Calculated properties

Task: estimate the r2SCAN + spin-orbit coupling result for YCoSi2 (space group Cmcm) (r2SCAN structure, axes c < a < b).
Answer: G/A (ballistic) across (001) 0.745 ×10¹⁵ S/m², G/A (ballistic) across (100) 0.620 ×10¹⁵ S/m², G/A (ballistic) across (010) 0.313 ×10¹⁵ S/m², G/A (ballistic) across (110) 0.609 ×10¹⁵ S/m², G/A (ballistic) across (101) 0.692 ×10¹⁵ S/m² and G/A (ballistic) across (011) 0.730 ×10¹⁵ S/m²

Task: estimate the transition-state theory on HSE06-D3(BJ)//r2SCAN+rVV10 result for the reaction O-[C4H12NSi]* + Hf(NEtMe)4 → O-Hf(NEtMe)3* + [C4H12NSi]NEtMe (Hf(NEtMe)4 = tetrakis(ethylmethylamido)hafnium) at a full inhibitor layer of bis(dimethylamino)dimethylsilane (bound by SiMe2(NMe2)2 + H* → SiC4H12N* + C2H7N; 1.7 per nm²), less one molecule per cell, on amorphous HfO2 with 6.7 OH/nm² (1.19 nm² supercell, gas pressure 10 Pa) (remark: not checked against measurements; crowded by its periodic images; from a constrained structure, not a true saddle; one patch of a glass that a learned potential made; with estimated vibrations).
Answer: log10 of the rate constant from the adsorbed state in s⁻¹ at 250 °C -4.4

Q: What does r2SCAN+rVV10 give for the reaction O-H* + SiH2(NEt2)2 → O-SiH(NEt2)2* + H2 (SiH2(NEt2)2 = bis(diethylamino)silane) on methylated amorphous SiO2 with 2.8 Si-CH3/nm² and 1.4 OH/nm² (model of SiOCH) (surface cell area 1.45 nm²) (remark: one patch of a glass that a learned potential made; the slab may have a lower form)?
A: The newly formed Si-O bond length in the product is 1.66 angstrom.

Q: What does r2SCAN on r2SCAN+rVV10 geometries give for a Cl atom (bonded to Si of the surface; 1.7 Å above the adsorbate-free surface's top heavy atom; one of 2 alike) of reacted InCl3 (split into In (on Si) and 3 × Cl (on Si)) on clean Si(100)-p(2×2) with buckled dimers (coverage 0.85 × 10¹⁴ cm⁻²) (remark: other products may be lower)?
A: The ground-state QTAIM charge of Cl is -0.77 e, the net Bader charge of the core-ionized chlorine atom, core-hole charge included is -0.04 e, the adsorbate Bader electron gain in the core-hole state (overstates charge transfer) is 0.22 and the initial-state Cl 2p3/2 CLS range over like atoms (max − min) is 0.11 eV.

Task: estimate the RPBE//r2SCAN+rVV10 result for the etch reaction 1/2 In2O3(s) + 3 HCl(g) + 2 NH3(g) → InCl3(NH3)2(g) + 1.5 H2O(g) of bulk In2O3 (space group Ia-3) (remark: only r2SCAN+rVV10 has a lab check's verdict).
Answer: ΔE_overall per atom removed -2.78 eV

Q: What does r2SCAN give for an O atom (bonded to 2 In, 1 Ga and 1 Zn at 1.94 to 2.32 Å) in In-Ga-Zn oxide (amorphous, 2:1:1 metal atomic ratio) (pristine structure from quench run 1) (remark: such values missed their lab check; a learned potential made the glass)?
A: The ¹⁷O quadrupole coupling C_Q (eQV_zz/h) is 2.37 MHz and the asymmetry parameter η of the electric field gradient tensor is 0.56.

Q: What does r2SCAN-D4//ωB97X-D3(BJ) give for the gas-phase ion-pair formation e⁻ + BMe(OH) → B(OH)⁺ + CH3⁻ + e⁻ (remark: not checked against measurements)?
A: The thermochemical threshold at 0 K is 12.04 eV.

Task: estimate the r2SCAN result for an O atom (bonded to 1 Ga and 3 Zn; 3.96 Å from the defect) at an O vacancy holding one H (charge -1; as H on metal; the missing O was bonded to 1 In, 1 Ga and 2 Zn; nearest metals Zn at 1.6 Å, In at 1.6 Å, Zn at 2.1 Å, Zn at 2.4 Å and Ga at 2.9 Å) in In-Ga-Zn oxide (amorphous, 1:1:4 metal atomic ratio) (remark: such values missed their lab check; a learned potential made the glass; it may ionize in a larger cell; metals trap two of the electrons, and in HSE06 such forms are almost never as stable as charge +1).
Answer: ¹⁷O quadrupole coupling C_Q (eQV_zz/h) -3.00 MHz and asymmetry parameter η of the electric field gradient tensor 0.62

Q: What does LDA give for a stack of 5 MoS2 monolayers arranged as AbA CaC AcA CaC AbA (atomic planes listed from the bottom, A/B/C for anions and a/b/c for cations) (remark: not checked against measurements)?
A: The Ev vs. top-surface vacuum level is -5.512 eV and the CBM energy referenced to the top-surface vacuum level is -4.705 eV.

Task: estimate the HSE06 on r2SCAN geometries result for an O atom (bonded to 2 In, 1 Ga and 1 Zn; 3.73 Å from the defect) at an O vacancy (charge +2; the missing O was bonded to 3 In; nearest metals In at 2.1 Å, In at 2.4 Å, In at 2.5 Å, Ga at 3.1 Å and Zn at 3.5 Å) in In-Ga-Zn oxide (amorphous, 5:1:3 metal atomic ratio) (remark: such values missed their lab check; a learned potential made the glass).
Answer: ¹⁷O quadrupole coupling C_Q (eQV_zz/h) -2.25 MHz

Q: What does HSE06 give for a Si dangling bond bonded to two O atoms and one Si atom near the interface between SiO2 and Si(110) (1.4 Å into the amorphous SiO2 from interface 1, total charge 0, reaction: Si• + NH3 → Si-NH2 + H) (remark: one path at one site in one model; the released atom ends up bonded, not free; an end point may not be fully relaxed; more than one step, with one saddle converged; the path dips below its end; not checked against measurements)?
A: The backward barrier is 0.67 eV.

Q: What does ωB97M-V//ωB97X-D3(BJ) give for gaseous Ti(C5Me5)(OMe)2 (name: dimethoxo(pentamethylcyclopentadienyl)titanium) (remark: not checked against measurements)?
A: The vertical IP is 6.17 eV and the adiabatic ionisation potential (AIP) is 6.02 eV.

Task: estimate the r2SCAN+rVV10 result for (Mg, Ti)-codoped w-AlN with Mg on 16.7% and Ti on 16.7% of cation sites (zero stress, single Al32Mg8Ti8N48 SQS, lowest-energy unconstrained switching path found, 48 f.u. reversed).
Answer: transition-state volume per cation 22.35 Å3, lattice parameter ratio c/a of the transition-state structure 1.581 and computed E_gap (at the transition state) 1.95 eV

Q: What does harmonic transition-state theory on r2SCAN+rVV10//rev-vdW-DF2 give for the bond scission of adsorbed SiCl2SiCl3 that gives SiCl3* and SiCl2* on the Si-terminated (111) surface of CoSi2 (remark: the same calculation in rev-vdW-DF2 missed its lab check on barriers)?
A: The log10(kf/s⁻¹) at 200 °C is 6.8, the log10(kf/s⁻¹) at 300 °C is 7.7, the log10(kf/s⁻¹) at 400 °C is 8.4 and the log10 of the reverse rate constant in s⁻¹ at 300 °C, per site at unit coverages is -0.4.

Task: estimate the r2SCAN+rVV10 with PBEsol's Born charges and ε∞ result for rutile TiO2 with 2 Sb for Ti and 2 N for O in 8 formula units (lowest arrangement found, stress-free, space group Imm2, the ideal rutile cell's axes a ≤ b, single domain at 0 K and fixed strain) (remark: this method missed its lab check; a very soft mode makes the permittivity uncertain along one axis; functionals disagree on whether it's polar; the cell is polar, so this may be a frozen ferroelectric's response; undoped rutile TiO2 comes out much too soft).
Answer: smallest principal static dielectric constant εs,min 56.1, median eigenvalue of the static permittivity tensor εs 91.3 and largest principal component of the total (electronic + ionic) static dielectric tensor 1170

Task: estimate the r2SCAN-D4/SMD//B3LYP-D4 result for the aqueous cleavage of the Ti-N bond of Ti(OOH)(OH)2-NHTi(OH)3 (a cluster model of titanium nitride in peroxide) by H3PO4 (with 3 extra explicit water molecules and 1 M etchant, route where the new group first attaches to the metal) (remark: this method missed its lab check; the metal has fewer neighbors than in many solids, so may react far more easily than its film; the metal may hold too few waters; ωB97M-V's barriers on metals are below measured ones; forms with a further bridge, which can be much lower, were left out).
Answer: ΔG‡ at 25 °C (maximum rise in G from the reactants or any prior minimum) 42.9 kJ/mol and common logarithm of the transition-state theory (TST) rate per bond per second in 1 molar etchant at 25 °C 5.3

Q: What does LAK on r2SCAN geometries give for an O atom (bonded to 3 In and 1 Zn at 1.88 to 2.28 Å) in amorphous In-Ga-Zn oxide (In:Ga:Zn = 3:1:2) (defect-free, quenched sample 6) (remark: such values missed their lab check; a learned potential made the glass)?
A: The ¹⁷O quadrupole coupling C_Q (eQV_zz/h) is -2.64 MHz.

Task: estimate the HSE06 result for the complex formed by a substitutional lithium impurity at the gallium site and a substitutional nitrogen impurity at the oxygen site (Li_Ga–N_O) in β-Ga2O3 (minimum-energy configuration at every charge state) (remark: not checked against measurements).
Answer: hydrostatic strain-induced shift in formation energy for charge state q = +3 at ΔV/V = -1.5%, with EF at the valence band maximum 143 meV, hydrostatic strain-induced shift in formation energy for charge state q = +3 at ΔV/V = +1.5%, with EF at the valence band maximum -158 meV, change in defect formation energy at -2% biaxial strain in the (001) plane for charge state +3, with the Fermi level at the VBM 261 meV, change in defect formation energy at +2% biaxial strain in the (001) plane for charge state +3, with the Fermi level at the VBM -151 meV, change in defect formation energy at -1% strain under uniaxial stress along [100], charge state +3, Fermi level at the VBM 46 meV and change in defect formation energy at +1% strain under uniaxial stress along [100], charge state +3, Fermi level at the VBM -51 meV

Q: What does PBEsol give for a perovskite cell of 8 CaTiO3 units with co-substitution of 2 Ca by La and 2 Ti by Al (single quasirandom atomic arrangement, relaxed to σij = 0) (remark: not checked against measurements; the perovskite cell's tilts and polarity may come from its cation order)?
A: The formation energy relative to 0.75 perovskite CaTiO3 + 0.25 perovskite LaAlO3 is 44.0 meV per formula unit.

Task: estimate the PBEsol on r2SCAN+rVV10 geometries result for Lu_Al at the 180° (21-30) domain wall in wurtzite AlN (IDB* model, kink interval 2½ cells, step mechanism: kink motion, charge: 0, wall area per defect: 82 Å²) (remark: not checked against measurements).
Answer: barrier to the wall stepping through the defect in the more favourable direction 0.750 eV, ΔE‡ of the domain-wall step through the defect, harder direction 0.772 eV, overall energy barrier for the domain wall to pass the defect, easier direction 1.038 eV, largest overall uphill energy for the domain wall to get past the defect, harder of the two directions 1.064 eV and ΔE‡ for motion of the undefected domain wall, same area of wall 0.940 eV

Task: estimate the LAK on r2SCAN geometries result for an In atom (bonded to 5 O; 2.94 Å from the defect) at interstitial H (charge -1; as a hydroxyl; nearest metals In at 2.2 Å, Zn at 2.4 Å, Zn at 2.5 Å, In at 2.5 Å and In at 2.9 Å) in amorphous In-Ga-Zn oxide (In:Ga:Zn = 5:1:6) (remark: such values missed their lab check, which had only other elements; a learned potential made the glass; metals trap two of the electrons, and in HSE06 such forms are almost never as stable as charge +1; includes a lasting rearrangement of the glass).
Answer: ¹¹⁵In C_Q -120 MHz

Task: estimate the r2SCAN result for a Ga atom (bonded to 4 O; 3.47 Å from the defect) at an O vacancy holding two H (charge 0; as two H on metals; the missing O was bonded to 3 In and 1 Ga; nearest metals Ga at 1.7 Å, In at 2.1 Å, In at 2.3 Å, In at 2.6 Å and Zn at 3.4 Å) in a-InGaZnO4 (remark: not checked against measurements; a learned potential made the glass; with the core hole its sign may differ).
Answer: Ga 1s XPS binding energy shift (initial-state approximation) referenced to the mean of all Ga sites in the defect-free film 0.17 eV and defect-induced initial-state shift in the Ga 1s binding energy of the same atom 0.12 eV

Task: estimate the r2SCAN + dilute-defect thermodynamics result for HfSi2 (space group Cmcm, no. 63) (Si excess of 0.2 at.%) (remark: this method missed its lab check on diffusion in compounds; a lower path may exist).
Answer: effective activation energy for diffusion via Hf vacancies along the b axis at 300 °C (formation + migration) 6.36 eV and apparent activation energy for b-axis diffusion at 300 °C, Hf interstitial mechanism, formation plus migration 11.33 eV

Q: What does scalar-relativistic r2SCAN give for a neutral Tc atom interacting with a neutral Hg atom in vacuum (most stable electronic state found within the spin-unrestricted approach)?
A: The S² expectation value at an internuclear distance of 0.9 Å is 3.76, the S² expectation value at an internuclear distance of 1 Å is 3.76, the S² expectation value at an internuclear distance of 1.1 Å is 3.76, the S² expectation value at an internuclear distance of 1.2 Å is 3.76, the S² expectation value at an internuclear distance of 1.3 Å is 3.76 and the S² expectation value at an internuclear distance of 1.4 Å is 3.76.